Simulation summary

With PBEsol, we obtain for Cl occupying an Al site at the coincidence-site-lattice Σ5 (310)[001] symmetric tilt boundary in θ-CuAl$_2$ (area per solute atom of 0.91 nm²) (remark: not checked against measurements) a segregation energy from a substitutional site in bulk CuAl2 (negative if bound) (most stable site) of -1.40 eV.